First-principles data

| Formula | Theory | Remark | Result |
|---|---|---|---|
| reaction Mo((CH3)3CN)2(CH3NCH2)(N(CH3)2)* → Mo((CH3)3CN)2(N(CH3)2)* + CH3NCH2* on Mo(111) | optB88-vdW//rev-vdW-DF2 | the same calculation in rev-vdW-DF2 missed its lab check; the barrier may be too low, as DFT didn't follow the whole path | intrinsic activation energy of the surface step, from the adsorbed reactant 0.16 eV |
| the reaction CH3C(CH)O* → CH3CO* + CH* on Ru(0001) | r2SCAN+rVV10//rev-vdW-DF2 | the same calculation in rev-vdW-DF2 missed its lab check | intrinsic activation energy of the surface step, from the adsorbed reactant 0.45 eV |
| BHN(C(CH₃)(NCH₃))(CH₃)* → BN(C(CH₃)(NCH₃))(CH₃)* + H* on the Co(0001) surface | rev-vdW-DF2 | this method missed its lab check | intrinsic activation energy of the surface step, from the adsorbed reactant 0.06 eV |
| the reaction Mo(CH3NCH2)(N(CH3)2)* → Mo(N(CH3)2)* + CH3NCH2* on Si-terminated tetragonal MoSi2(112) | RPBE//rev-vdW-DF2 | - | intrinsic activation energy of the surface step, from the adsorbed reactant 1.07 eV |
| surface dissociation step CH₃Cl* + * → CH₃* + Cl* on Al/Ir-terminated IrAl(110) | RPBE//rev-vdW-DF2 | the reactant is unbound in this method, so this means little | intrinsic activation energy of the surface step, from the adsorbed reactant 0.91 eV |
| Ta–ligand bond breaking in Ta(N(CH₃)₂)4* to form Ta(N(CH₃)₂)3* and N(CH₃)₂* on the Si-terminated TaSi₂(101̄2) slab | optB88-vdW//rev-vdW-DF2 | the same calculation in rev-vdW-DF2 missed its lab check | intrinsic activation energy of the surface step, from the adsorbed reactant 0.56 eV |
| surface reaction C₂H₂_ads → CHC_ads + H_ads on single-crystal Rh(211) | optB88-vdW//rev-vdW-DF2 | the same calculation in rev-vdW-DF2 missed its lab check | intrinsic activation energy of the surface step, from the adsorbed reactant 0.28 eV; transition-state energy referenced to the vapor-phase reactant -2.69 eV |
| surface reaction CCHCH(O)CHC_ads → CCHCHCHC_ads + O_ads on single-crystal Ir(111) | rev-vdW-DF2 | this method missed its lab check | intrinsic activation energy of the surface step, from the adsorbed reactant 0.54 eV |